Simulation summary

We ran hybrid DFT (HSE06) on aluminum incorporated on the scandium sublattice (Al_Sc) in cubic Sc2O3 (Wyckoff 8a site, 6-fold coordinated by O, mean neighbour distance 2.12 Å) and found that its off-centre displacement of the Al atom at charge +2 is 0.19 Å.